Computed values

Compound  Space group  System  Method  Remark  Result
non-crystalline Si$_3$N$_4$ with 4.3 NH$_2$ and 4.3 NH groups per square nanometre and WCl$_4$ grafted onto N by reaction of WCl$_5$ with a surface N-H group (HCl released)  -  H2 adsorbed, surface cell area 1.16 nm²  r²SCAN+rVV10  one patch of a glass that a learned potential made; the slab has a lower form  shortest hydrogen–tungsten distance, from the molecule to the surface 2.83 angstrom; total Bader charge of the adsorbed molecule 0.01 e
Al(N(CH3)2)(iPr-amd) adsorbed on Al/Co-terminated CoAl(110)  -  iPr-amd: N,N'-diisopropylacetamidinate  rev-vdW-DF2  -  d$_{max}$(C-N) within the adsorbate 1.48 angstrom
bare rutile SnO2(110)  -  reaction Sn* + 2 BF3(g) → [2 B in Sn's place, with 2 F adsorbed]* + SnF4(g) at a top Sn atom (originally bonded to 5 O), 1.29 nm² cell  RPBE//r²SCAN+rVV10  not checked against measurements; sensitive to the slab's thickness; the new atom lies far from the old one's site  conversion reaction energy 0.90 eV
Hf  P63/mmc  coherent twin boundary on (10-12)  LDA on r²SCAN geometries  not checked against measurements  fault energy per unit area 395 mJ/m²